{"formula": "YPd7Cu5", "sg": "Imm2", "xc": "r2SCAN", "absorptive part of the interband relative permittivity at 3 eV": 15, "absorptive part of the interband relative permittivity at 5 eV": 5.3}
{"formula": "ordered Sr0.5Ca0.5Cu", "sg": "Amm2", "xc": "r2SCAN", "G [GPa]": 17.1, "Young's modulus of elasticity [GPa]": 43.6, "Poisson coefficient": 0.28, "mass density [g/cm^3]": 4.07, "incompressibility K [GPa]": 31.6, "elastic anisotropy (universal index)": 0.68}
{"formula": "MgScCrS4 (magnesium scandium chromium sulfide)", "sg": "Imma", "xc": "r2SCAN", "C11 [GPa]": 130, "C12 [GPa]": 42.8, "C13 [GPa]": 64.8, "C22 [GPa]": 132, "C23 [GPa]": 67.5, "C33 [GPa]": 105}
{"formula": "Pd5InSb", "sg": "P4/mmm", "xc": "r2SCAN", "G [GPa]": 50.9, "Young's modulus of elasticity [GPa]": 137, "Poisson coefficient": 0.35, "mass density [g/cm^3]": 10.6, "incompressibility K [GPa]": 149, "elastic anisotropy (universal index)": 0.85}
{"formula": "AgPdF4 (silver palladium fluoride)", "sg": "I4/mcm", "xc": "r2SCAN", "bulk resistivity times mean free path along the axis where the product is largest [×10⁻¹⁶ Ω m²]": 93.2, "transport spin polarization [%]": -99}
{"formula": "Y2TiMnSi2 (yttrium titanium manganese silicide)", "sg": "P-4m2", "xc": "r2SCAN", "bulk resistivity times mean free path along the axis where the product is largest [×10⁻¹⁶ Ω m²]": 67.5, "transport spin polarization [%]": -63}
{"formula": "Ca6N3IF2", "sg": "P-3m1", "xc": "r2SCAN", "electron density-of-states effective mass [m_e]": 0.48, "N_C (300 K) [per cm³]": 8.5e+18, "E_CB2 − E_CB1 [eV]": 0.38, "effective mass of holes [m_e]": 1.1, "effective hole mass for density of states calculations [m_e]": 2.2, "valence band effective density of states N_v at 300 K [per cm³]": 8.1e+19}
{"formula": "intermetallic TiV5W2", "sg": "I4/mmm", "xc": "r2SCAN", "site-resolved magnetic moment (Ti) [μB]": 0.60, "site-resolved magnetic moment (W) [μB]": -0.13}
{"formula": "intermetallic Ba2SrBi2", "sg": "Cmc21", "xc": "r2SCAN+rVV10", "G [GPa]": 9.9, "Young's modulus of elasticity [GPa]": 25.5, "Poisson coefficient": 0.29, "mass density [g/cm^3]": 5.73, "incompressibility K [GPa]": 15.1, "elastic anisotropy (universal index)": 4.7}
{"formula": "BaNi2As2O8", "sg": "R-3", "xc": "r2SCAN+U", "m_e* (∥ ab) [m_e]": 0.41, "m_e*[001] [m_e]": 0.51}
{"formula": "Y2Rh4GaSi3", "sg": "P-4m2", "xc": "r2SCAN", "unscreened Drude plasma energy [eV]": 4.10, "minimum unscreened ħω_p over polarizations [eV]": 2.67, "energy of the lowest plasmon mode [eV]": 18.01, "plasmonic quality factor −ε_1/ε_2 at 633 nm": 0.19, "total solar absorptance of an opaque surface [%]": 40, "visible light transmittance of a 10 nm film [%]": 34}
{"formula": "Ca5Ge2As6", "sg": "Pbam", "xc": "r2SCAN", "K/G": 1.83, "longitudinal acoustic velocity [km s⁻¹]": 4.55, "S-wave velocity V_S [km s⁻¹]": 2.56, "v_m [km s⁻¹]": 2.85, "Debye temp. [K]": 293, "theoretical minimum κ_L [W/(m K)]": 0.64}
{"formula": "Cu2NiSnSe4 (copper nickel tin selenide)", "sg": "C2", "xc": "r2SCAN", "bulk modulus B [GPa]": 64}
{"formula": "Y2Ge2O7", "sg": "P-1", "xc": "HSE06", "computed energy band gap [eV]": 5.4}
{"formula": "Pb5SnSe6 (lead tin selenide)", "sg": "C2/m", "xc": "r2SCAN+rVV10 shifted to the HSE06 gap", "computed absorption onset relative to the band gap [eV]": 0.20, "photon energy at which the direct absorption coefficient reaches 10 μm⁻¹ [eV]": 1.54, "α_dir(589 nm) [per μm]": 31, "limiting efficiency of a 0.5-micrometre-thick solar cell based on the direct absorption spectrum [%]": 11.0}
{"formula": "CdSbS2Br", "sg": "C2/m", "xc": "r2SCAN", "conduction-band mass along the layers [m_e]": 0.31, "electron density-of-states effective mass [m_e]": 1.2, "N_C (300 K) [per cm³]": 3.5e+19, "E_CB2 − E_CB1 [eV]": 0.34, "effective mass of holes [m_e]": 1.4, "hole mass m_h along the layers [m_e]": 1.4}
{"formula": "intermetallic Ni5Zn6", "sg": "Immm", "xc": "r2SCAN", "L* value": 80, "CIELAB a*": 0.00, "CIELAB yellow-blue coordinate b*": 16, "metric chroma C*_ab": 16}
{"formula": "intermetallic Ti5MnIr4", "sg": "P4/mmm", "xc": "r2SCAN", "DOS at the Fermi level [per eV per atom]": 0.49}
{"formula": "CsPuI6 (cesium plutonium iodide)", "sg": "P-1", "xc": "r2SCAN+U", "magnetic moment [μB/atom]": 0.0}
{"formula": "Li6CrF12 (lithium chromium fluoride)", "sg": "R-3", "xc": "r2SCAN", "average Bader volume of Li [Å³]": 3.0, "average Bader volume of Cr [Å³]": 5.5, "average Bader volume of F [Å³]": 13.8}
{"formula": "PuTiCl6 (plutonium titanium chloride)", "sg": "C2/m", "xc": "r2SCAN+U+rVV10", "computed E_g (direct) [eV]": 0.83, "bandgap calculated with spin–orbit coupling (SOC) [eV]": 0.59}
{"formula": "Na3Cd2IrO6 (sodium cadmium iridium oxide)", "sg": "C2/m", "xc": "r2SCAN", "C44 [GPa]": 36.3, "C55 [GPa]": 39.7, "C66 [GPa]": 56.3, "C15 [GPa]": 4.2, "C25 [GPa]": -0.1, "C35 [GPa]": -1.6}
{"formula": "YbHgO2", "sg": "R-3m", "xc": "r2SCAN", "ΔH_f [eV per atom]": -2.1}
{"formula": "AgAuZn", "sg": "Imm2", "xc": "r2SCAN", "L* value": 91, "CIELAB a*": 2, "CIELAB yellow-blue coordinate b*": 13, "metric chroma C*_ab": 13}
{"formula": "RbKAu4P2", "sg": "I-4m2", "xc": "r2SCAN+rVV10", "electron density-of-states effective mass [m_e]": 1.3, "N_C (300 K) [per cm³]": 3.8e+19, "E_CB2 − E_CB1 [eV]": 0.31, "effective mass of holes [m_e]": 0.31, "effective hole mass for density of states calculations [m_e]": 1.3, "valence band effective density of states N_v at 300 K [per cm³]": 3.6e+19}
{"formula": "VNICl3", "sg": "P-1", "xc": "r2SCAN+U+rVV10", "energy offset between the first and second valence bands [eV]": 0.04}
{"formula": "intermetallic TiTaRu2", "sg": "P4/mmm", "xc": "r2SCAN", "mean atomic volume [Å³ per atom]": 15}
{"formula": "intermetallic Y2RuRhGa", "sg": "Imm2", "xc": "r2SCAN", "G [GPa]": 36.1, "Young's modulus of elasticity [GPa]": 98.2, "Poisson coefficient": 0.36, "mass density [g/cm^3]": 7.53, "incompressibility K [GPa]": 116, "elastic anisotropy (universal index)": 1.3}
{"formula": "Ba2ZrO3 (barium zirconium oxide)", "sg": "Immm", "xc": "r2SCAN", "real dielectric function ε_1(633 nm)": 4.0, "imaginary part of the dielectric constant at a wavelength of 633 nm": 3.0}
{"formula": "RbPbMnBr5 (rubidium lead manganese bromide)", "sg": "C2/c", "xc": "r2SCAN+U+rVV10 shifted to the HSE06 gap", "long-wavelength index of refraction": 1.88, "high-frequency dielectric constant": 3.54, "589 nm refractive index": 1.95, "long-wavelength birefringence": 0.042, "refractive-index anisotropy at 589 nm": 0.048, "Abbe no.": 19}
{"formula": "intermetallic Ba6Sr5Mg", "sg": "Immm", "xc": "r2SCAN", "average Bader volume of Ba [Å³]": 50.9, "average Bader volume of Sr [Å³]": 64.5, "average Bader volume of Mg [Å³]": 70.4}
{"formula": "ordered ScHf2.5Zr2.5", "sg": "C2/m", "xc": "r2SCAN", "absorptive part of the interband relative permittivity at 0.5 eV": 72, "absorptive part of the interband relative permittivity at 0.75 eV": 42, "absorptive part of the interband relative permittivity at 1 eV": 39, "absorptive part of the interband relative permittivity at 1.25 eV": 32, "absorptive part of the interband relative permittivity at 1.5 eV": 24, "absorptive part of the interband relative permittivity at 2 eV": 15}